Calculated properties

## wurtzite AlN (P63mc), Ni on Al's site, charge 0, spin 3/2, about C3v symmetry, nucleus: N with 4 Al at 1.89 to 1.90 Å, 4.78 Å from the atom with the most spin, mean of 9 alike
r²SCAN on HSE06 geometries results
quadrupole coupling eQVzz/h of ¹⁴N: -0.03 MHz
net spin on the atom (in its Voronoi cell): 0.011 electrons